According to DFT (r2SCAN), Lu3Sc5Te (P-62m, No. 189) has a formation energy of -0.3 eV atom⁻¹. According to DFT (LDA), ordered Hg0.5Zn0.5Se0.5Te0.25S0.25 (R3m, No. 160) (remark: doubtful: it includes the strain energy of another functional's geometry) has a formation energy of -0.3 eV atom⁻¹. According to DFT (PBEsol), Zr2Fe (I4/mcm) has a formation energy of -0.2 eV atom⁻¹. At the DFT (PBEsol) level, ordered Cs2Sn0.5Ge0.5I3.5Cl2.5 (P1, No. 1) shows a formation energy of -1.3 eV atom⁻¹. At the PET-MAD-S 1.6 (machine-learned potential) level, a sheet of MoTe2 (P21/m) (1 layer) (remark: doubtful: it includes the strain energy of another functional's geometry) shows a formation energy of -0.3 eV atom⁻¹. According to DFT (PBE), CaCd3C4O12 (P-1, No. 2) has a formation energy of -1.6 eV atom⁻¹. At the DFT (PBE) level, PtPd2NiSiGe3 (Pm, No. 6) (remark: doubtful: it includes the strain energy of another functional's geometry) shows a formation energy of -0.4 eV atom⁻¹. According to WC, InGa2Al2P5 (Cm) (remark: doubtful: it includes the strain energy of another functional's geometry) has a formation energy of -0.4 eV atom⁻¹.